First-principles data

RbAlSbH (P3m1)
functional: DFT (LDA)
formation energy from the elements: -0.43 eV per atom

Ba<sub>2</sub>Zn<sub>2</sub>SiIn (P-6m2)
functional: MACE-MPA-0 (machine-learned potential)
formation energy from the elements: -0.32 eV per atom

IrO<sub>2</sub> (P4<sub>2</sub>/mnm)
functional: SCAN+rVV10
formation energy from the elements: -0.96 eV per atom
measured: formation enthalpy -58 kcal/mol, or -0.838 eV/atom (298 K)

HfV<sub>2</sub>C<sub>3</sub> (P-3m1)
functional: LAK
formation energy from the elements: -0.62 eV per atom

Ti3Cu3SiGe2 (P-62m)
functional: DFT-r2SCAN
formation energy from the elements: -0.48 eV per atom

NaSr<sub>2</sub>InI<sub>2</sub>Br<sub>4</sub> (P1)
functional: PBEsol+D3
remark: doubtful: it includes the strain energy of another functional's geometry
formation energy from the elements: -1.81 eV per atom

Ir4In4AlB (C2/m)
functional: BEEF-vdW
formation energy from the elements: -0.28 eV per atom

Ba2LaNbO6 (I4/m)
functional: r2SCAN+rVV10
formation energy from the elements: -3.36 eV per atom

Ag2PdF3Br (Amm2)
functional: DFT-r2SCAN
formation energy from the elements: -1.03 eV per atom

BaLi<sub>2</sub>SiTe<sub>3</sub>Se (Cm)
functional: DFT-PBEsol
formation energy from the elements: -0.96 eV per atom

ordered As<sub>0.5</sub>P<sub>1.5</sub>Bi (Cm)
functional: DFT (LDA)
remark: doubtful: it relaxed to a cell whose proportions differ from the given one's by over 8%
formation energy from the elements: 0.17 eV per atom

orthorhombic perovskite BiInO<sub>3</sub> (Pna2<sub>1</sub>)
functional: SCAN+rVV10
remark: doubtful: it includes the strain energy of another functional's geometry
formation energy from the elements: -1.55 eV per atom

Fe<sub>2</sub>InB<sub>2</sub> (Cmmm)
functional: DFT-HSE06
remark: not the ground state
formation energy from the elements: 0.14 eV per atom

TiCoMo (Imma)
functional: DFT-HSE06
formation energy from the elements: 0.17 eV per atom

Cs<sub>2</sub>KMoBr<sub>4</sub>F<sub>2</sub> (I4/mmm)
functional: DFT-PBEsol
formation energy from the elements: -1.81 eV per atom

SrAg<sub>3</sub>AlGa (P6<sub>3</sub>/mmc)
functional: SCAN+rVV10
formation energy from the elements: -0.29 eV per atom

WNiCu<sub>2</sub> (P4mm)
functional: r2SCAN+rVV10
formation energy from the elements: 0.13 eV per atom

PbWF<sub>6</sub> (R-3)
functional: BEEF-vdW
remark: doubtful: it includes the strain energy of another functional's geometry
formation energy from the elements: -2.36 eV per atom

HfIr<sub>2</sub>Ga (I4/mmm)
functional: DFT (LDA)
formation energy from the elements: -0.80 eV per atom

Li<sub>2</sub>In<sub>2</sub>Se<sub>3</sub>Te (C2)
functional: SCAN
remark: doubtful: it includes the strain energy of another functional's geometry
formation energy from the elements: -0.93 eV per atom

InGaYP<sub>3</sub> (P6<sub>3</sub>mc)
functional: AM05
remark: doubtful: it includes the strain energy of another functional's geometry
formation energy from the elements: -0.44 eV per atom

ordered SnSe<sub>0.6</sub>Te<sub>0.4</sub> (Immm)
functional: DFT (LDA)
remark: doubtful: it includes the strain energy of another functional's geometry
formation energy from the elements: -0.33 eV per atom

BaMgPtO<sub>3</sub> (C2/m)
functional: vdW-DF2
formation energy from the elements: -2.11 eV per atom

Al<sub>6</sub>CuNi<sub>5</sub> (Immm)
functional: BEEF-vdW
formation energy from the elements: -0.42 eV per atom